Simulation summary

Holes in SrAlSiN3 (space group P21) was studied in r2SCAN + SOC, where its Seebeck coefficient S at T = 900 K and doping concentration 1e+18 cm⁻³ equals 680 μV/K, its Seebeck coefficient S at T = 900 K and doping concentration 1e+19 cm⁻³ equals 482 μV/K, its Seebeck coefficient S at T = 900 K and doping concentration 1e+20 cm⁻³ equals 288 μV/K and its Seebeck coefficient S at T = 900 K and doping concentration 1e+21 cm⁻³ equals 124 μV/K.

Conduction electrons in Mg1 Sm1 Tl1 (space group P6̄2m, hexagonal) was studied in HSE06, where its Seebeck coefficient S at T = 900 K and doping concentration 1e+18 cm⁻³ equals -23 μV/K, its Seebeck coefficient S at T = 900 K and doping concentration 1e+19 cm⁻³ equals -23 μV/K, its Seebeck coefficient S at T = 900 K and doping concentration 1e+20 cm⁻³ equals -29 μV/K and its Seebeck coefficient S at T = 900 K and doping concentration 1e+21 cm⁻³ equals -51 μV/K.